DFT results

## ScAl3N4 (space group #38), neutral V_Al defect (site 1 of 2), 64-atom cell
DD-r2SCANH results
calculated ε(lowest unoccupied) − ε(highest occupied): 2.222 eV
net spin magnetization integrated over the cell: 3 μB
largest atomic spin magnetic moment: 0.575 μB

## Sn2GeSi3N8 (space group R3m), neutral Si vacancy, 28-atom cell
GAM results
calculated ε(lowest unoccupied) − ε(highest occupied): 0.000 eV

## FeSi-type RuSi, Cl substituting for Ru, 1 in 16
DFT (r2SCAN) results
calculated ε(lowest unoccupied) − ε(highest occupied): 0.000 eV

## Al6NP4As (space group #6), neutral V_P defect (site 1 of 4), 24-atom cell
mBEEF results
calculated ε(lowest unoccupied) − ε(highest occupied): 0.000 eV

## Ga4BP5 (space group #160), neutral Ga_P defect (site 3 of 5), 40-atom cell
hybrid DFT (HSE06) results
calculated ε(lowest unoccupied) − ε(highest occupied): 0.000 eV

## Sc6InAlN8 (space group #111), neutral V_Sc defect (site 2 of 3), 32-atom cell
DFT (r2SCAN) results
calculated ε(lowest unoccupied) − ε(highest occupied): 0.000 eV

## GaAl3As2Sb2 (space group #160)
rev-vdW-DF2 results
calculated ε(lowest unoccupied) − ε(highest occupied): 0.000 eV

## Sc2GaAl3N6 (space group #99), Ti_Sc defect (site 1 of 2), 1 in 8
hybrid DFT (HSE06) results
calculated ε(lowest unoccupied) − ε(highest occupied): 0.000 eV